{"compound": "single Nb atom adsorbed on bare Si(100) in the p(2×2) asymmetric-dimer reconstruction", "method": "r2SCAN+rVV10", "remark": "this method missed its lab check on barriers; assumes that the spin changes freely along the path", "hopping diffusion barrier in the easiest direction [eV]": 1.657}
{"compound": "m-zirconium dioxide", "system": "nickel substituting for zirconium, charge -2, spin 1, about C1 symmetry, nucleus: O with 3 Zr at 2.10 to 2.22 Å and 1 Ni at 2.27 Å, 2.27 Å from the atom with the most spin", "method": "HSE06", "net p spin on the atom (in its PAW sphere) [electrons]": 0.021}
{"compound": "α-cristobalite SiO2(101) with 4.9 single silanols per nm²", "system": "C atom (in C10H28GeO2SbSi2; bonded to 3 H and C; one of 2 alike) of the adsorbed product of the step O-Ge(OEt)3* + Sb(SiMe3)3 → O-Ge(OEt)2(Sb(SiMe3)2)* + SiMe3(OEt) (earlier: Ge(OEt)4 binds at O-H and loses OEt as EtOH), coverage 0.61 per nm²", "method": "r2SCAN on r2SCAN+rVV10 geometries", "remark": "the product may have lower forms; less sure, as electrons probably drifted into a level that the hole pulls down", "Bader charge of C (with the core hole, counting its charge) [e]": -1.11, "adsorbate's gain of Bader electrons with the core hole (which overstates the charge transfer)": 0.06}
{"compound": "non-crystalline In–Ga–Zn oxide with [In]:[Ga]:[Zn] = 5:1:6", "system": "O atom (bonded to 1 In, 1 Ga and 1 Zn; 3.00 Å from the defect) at an O vacancy (charge 0; the missing O was bonded to 3 In; nearest metals In at 1.5 Å, In at 2.2 Å, In at 2.6 Å, In at 3.5 Å and Zn at 3.5 Å)", "method": "r2SCAN", "remark": "such values missed their lab check; a learned potential made the glass; includes a lasting rearrangement of the glass", "quadrupole coupling C_Q of ¹⁷O [MHz]": 3.70, "field-gradient asymmetry η": 0.30}
{"compound": "a bilayer of SnSSe (S-Sn-Se from the bottom) on PtSe2 in AbC AcB stacking", "system": "sites lettered from the bottom, anions in capitals, strained to a common lattice", "method": "rev-vdW-DF2", "remark": "not checked against measurements; rough, as the gap is nearly or fully closed", "valence band maximum relative to the vacuum above [eV]": -5.402, "conduction band minimum relative to the vacuum above [eV]": -5.342}
{"compound": "rutile TiO2", "space_group": "P42/mnm", "system": "Pd on Ti's site, charge -2, spin 1, about D2h symmetry, nucleus: O with 3 Ti at 1.95 to 1.96 Å, 4.55 Å from the atom with the most spin, mean of 2 alike", "method": "HSE06", "isotropic ¹⁷O hyperfine coupling a [MHz]": -0.80, "axial ¹⁷O hyperfine coupling b (A∥ = a + 2b) [MHz]": -0.42, "quadrupole coupling eQVzz/h of ¹⁷O [MHz]": 1.49, "field-gradient asymmetry η": 0.50, "net spin on the atom (in its Voronoi cell) [electrons]": 0.004}
{"compound": "SiH3CH3 on the Si-terminated RhSi(011) surface (MnP type, axes b < a < c) with a precoverage of 10.1 F per nm²", "system": "cell cross-section 1.58 nm^2", "method": "rev-vdW-DF2", "remark": "the surface itself rearranges; the layer rearranges into a lower form than its reference; the layer has a lower arrangement that the search missed; may include a further rebuilding of the surface", "shortest bond from adsorbate H to surface Rh [Å]": 1.86, "C-H bond length within the adsorbate [Å]": 1.10, "C-Si bond length within the adsorbate [Å]": 1.86, "longest Si-H bond length within the adsorbate [Å]": 1.59}
{"compound": "β-silicon nitride", "system": "silver interstitial, charge -2, spin 1/2, about Cs symmetry, nucleus: Si with 4 N at 1.69 to 1.75 Å, 3.2 Å from the atom with the most spin, mean of 2 alike", "method": "PBEsol on HSE06 geometries", "remark": "this charge is never the stable one; the isotropic part lacks core polarization", "isotropic ²⁹Si hyperfine coupling a [MHz]": -38.2, "axial ²⁹Si hyperfine coupling b (A∥ = a + 2b) [MHz]": -1.96}
{"compound": "hydroxylated α-Al2O3(0001) (15.3 bridging OH nm⁻²)", "system": "reaction O-SiH3* + H2O → O-SiH2(OH)* + H2 (co-reactant's ligand exchange; following O-H* + SiH3(NiPr2) → O-SiH3* + HNiPr2; the grafted Si is bonded to one O of the surface), slab area 1.37 nm² per cell", "method": "transition-state theory on r2SCAN+rVV10", "remark": "this method missed its lab check on barriers", "log10 of the rate of crossing the barrier in s⁻¹ (from the gas at 1 Torr, per free site, 100 °C)": -11.1, "log10 of the rate of crossing the barrier in s⁻¹ (from the gas at 1 Torr, per free site, 200 °C)": -8.6, "log10 of the rate of crossing the barrier in s⁻¹ (from the gas at 1 Torr, per free site, 300 °C)": -6.9, "log10 of the rate of crossing the barrier in s⁻¹ (from the gas at 1 Torr, per free site, 400 °C)": -5.7, "log10 of the rate constant of crossing the barrier in s⁻¹ (from the adsorbed state, 100 °C)": -9.3, "log10 of the rate constant of crossing the barrier in s⁻¹ (from the adsorbed state, 200 °C)": -5.0}
{"compound": "clean Cu(100) surface", "system": "surface Cu atom (bonded to 8 Cu, and to Cl and Hf of the adsorbate; 0.1 Å above the adsorbate-free surface's top heavy atom; one of 4 alike) beside intact adsorbed HfCl4, adsorption density 0.99 nm⁻²", "method": "r2SCAN on r2SCAN+rVV10 geometries", "Bader charge of Cu (ground state) [e]": 0.13, "Bader charge of Cu (with the core hole, counting its charge) [e]": 0.62}
{"compound": "clean Co(0001) surface", "system": "surface Co atom (bonded to 9 Co, and to W of the adsorbate; level with the adsorbate-free surface's top heavy atom; one of 2 alike) beside the adsorbed product of the step W(CO)5* → W(CO)4* + CO* (earlier: W(CO)6 dissociates at its bond to CO), adsorption density 1.19 nm⁻²", "method": "PBEsol ΔSCF on r2SCAN+rVV10 geometries", "remark": "its lab check passed, but had no case like this; the product may have lower forms; about the mean of a spin-split line", "core-level Co 2p3/2 binding-energy shift (relative to the substrate's own line) [eV]": -0.06}
{"compound": "hexafluoroacetylacetone (enol) adsorbed on bare monoclinic HfO2(001)", "system": "coverage 0.95 per nm², intact", "method": "r2SCAN+rVV10", "remark": "not checked against measurements; the surface is metastable, as it has a lower form; at best metastable, as a reacted form is lower in r2SCAN+rVV10; a bond of the surface opens", "adsorption energy (negative if bound) [eV]": -3.51}
{"compound": "non-crystalline In–Ga–Zn oxide with [In]:[Ga]:[Zn] = 3:1:2", "system": "O atom (bonded to 1 In and 2 Ga; 3.58 Å from the defect) at an O vacancy holding one H (charge +1; as H on metal; the missing O was bonded to 1 In and 2 Zn; nearest metals Zn at 1.9 Å, Zn at 2.0 Å, In at 2.1 Å, In at 3.3 Å and Ga at 3.4 Å)", "method": "HSE06 on r2SCAN geometries", "remark": "such values missed their lab check; a learned potential made the glass", "quadrupole coupling C_Q of ¹⁷O [MHz]": 4.52}
{"compound": "aqueous [Mn(H2PO4)2(H2O)4] complex", "system": "octahedral, sextet, ligand bound by 2 phosphoryl O, protonated at phosphoryl O ×4; ligand, in any protonation state: phosphate", "method": "ωB97M-V/SMD//B3LYP-D4 with no outer waters", "HOMO energy [eV]": -9.373, "LUMO energy (may be a diffuse state) [eV]": 0.498, "continuum solvation energy [kJ/mol]": -218.4, "dipole moment [D]": 13.96}
{"compound": "non-crystalline In–Ga–Zn oxide with [In]:[Ga]:[Zn] = 1:4:1", "system": "Zn atom (bonded to 5 O; 3.24 Å from the defect) at interstitial H (charge -1; as a hydroxyl; nearest metals Ga at 2.4 Å, Zn at 2.5 Å, Ga at 2.8 Å, In at 2.8 Å and Zn at 3.0 Å)", "method": "HSE06 on r2SCAN geometries", "remark": "such values missed their lab check; a learned potential made the glass; metals trap two of the electrons, and in HSE06 such forms are almost never as stable as charge +1", "quadrupole coupling C_Q of ⁶⁷Zn [MHz]": 27.8}
{"compound": "fluorinated wurtzite ZnO(10-10), with 11.9 F per nm²", "system": "ligand transfer F* + SiI(CH3)3 → I* + SiF(CH3)3, which hands I to a top Zn atom (originally bonded to 4 F and 1 O), 1.34 nm² cell", "method": "HSE06-D3(BJ)//r2SCAN+rVV10", "remark": "r2SCAN+rVV10 missed its lab check on barriers; a higher saddle may lie on the way; the surface is metastable, as it has a lower form", "activation barrier (from the adsorbed state) [eV]": 0.38, "transition-state energy (relative to the separated reactants) [eV]": -0.36, "reverse barrier (from the adsorbed products) [eV]": 1.57}
{"compound": "gaseous c-C4H7F", "system": "name: fluorocyclobutane", "method": "binary-encounter-Bethe (BEB) theory on G0W0 levels//ωB97X-D3(BJ)", "remark": "not checked against measurements", "total electron-impact ionization cross section at 100 eV [Å²]": 11.2, "total electron-impact ionization cross section at 200 eV [Å²]": 9.22, "total electron-impact ionization cross section at 500 eV [Å²]": 5.56, "total electron-impact ionization cross section at 1000 eV [Å²]": 3.41}
{"compound": "amorphous In-Zn oxide (In:Zn = 1:5)", "system": "O atom (bonded to 4 Zn; 2.85 Å from the defect) at an O vacancy holding two H (charge 0; as two H on metals; the missing O was bonded to 2 In and 2 Zn; nearest metals Zn at 1.9 Å, In at 2.2 Å, In at 2.5 Å, Zn at 2.7 Å and Zn at 3.6 Å)", "method": "r2SCAN", "remark": "such values missed their lab check; a learned potential made the glass", "quadrupole coupling C_Q of ¹⁷O [MHz]": 2.60, "field-gradient asymmetry η": 0.78}
{"compound": "non-crystalline In–Ga–Zn oxide with [In]:[Ga]:[Zn] = 3:2:1", "system": "O atom (neighbours In at 2.02 Å (which has 4 O), In at 2.07 Å (5 O), In at 2.19 Å (5 O); 2.58 Å from the defect) at an O vacancy (charge +2; the missing O was bonded to 4 In; nearest metals In at 2.3 Å, In at 2.5 Å, In at 2.6 Å, In at 2.9 Å and In at 3.2 Å)", "method": "r2SCAN with a full core hole", "remark": "such values missed their lab check; a learned potential made the glass", "shift of the onset of the O K-edge absorption (relative to the same atom without the defect) [eV]": -0.62, "shift of the centroid of the O K-edge absorption (relative to the same atom without the defect) [eV]": -0.09}
{"compound": "rutile tin dioxide", "system": "antimony substituting for tin complexed with a tin-site vacancy, most stable geometry for each charge state", "method": "HSE06", "remark": "the supercell may bias an open shell's anisotropy; not checked against measurements", "slope of the formation energy with tensile biaxial strain in the (001) plane (charge -2, Fermi level at the valence band top) [meV/%]": -127, "slope of the formation energy with tensile strain under uniaxial stress along [100] (charge -2, Fermi level at the valence band top, minimum over orientations) [meV/%]": -35, "slope of the formation energy with tensile strain under uniaxial stress along [100] (charge -2, Fermi level at the valence band top, maximum over orientations) [meV/%]": -18}
{"compound": "HfB2", "space_group": "P6/mmm", "system": "interstitial O, under 1 bar each of H2O and H2, if no compound forms", "method": "r2SCAN", "remark": "not checked against measurements", "log10 of the solubility in O atoms per host atom (100 °C)": -59.1, "log10 of the solubility in O atoms per host atom (400 °C)": -33.8, "log10 of the solubility in O atoms per host atom (800 °C)": -22.0}
{"compound": "thermal ALD of W on W(110) from WF6, then chd", "system": "doses: 10 Pa for 2 s then 100 Pa for 10 s, with 5 s purges, chd: 1,3-cyclohexadiene", "method": "a mean-field microkinetic model on optB88-vdW//rev-vdW-DF2 (worse than guessing on published processes)", "remark": "this model missed its lab check; no growth of W, with solid C favoured; that may be false, as this functional puts deposition too far uphill", "net W growth per cycle (200 °C) [atoms/nm²]": 0.00, "net W growth per cycle (300 °C) [atoms/nm²]": 0.00, "net W growth per cycle (400 °C) [atoms/nm²]": 0.00}
{"compound": "CHCHCHCHCH* + O* → CHCHCCHCH* + OH* step on the (100) surface of Ir", "method": "optB88-vdW//rev-vdW-DF2", "remark": "the same calculation in rev-vdW-DF2 missed its lab check; a lower path, on which other bonds change too, may exist", "activation barrier from the separately adsorbed reactants [eV]": 1.53}
{"compound": "SiH3SiH2SiH2/NiSi2(111) (Si-terminated, Si precoverage 15.6 nm⁻²)", "system": "cell cross-section 1.15 nm^2", "method": "rev-vdW-DF2", "remark": "the surface itself rearranges; the layer rearranges into a lower form than its reference", "net Bader charge on the adsorbate [e]": 0.10, "work function change on adsorption [eV]": -0.41, "highest harmonic wavenumber of the adsorbate [cm-1]": 2156}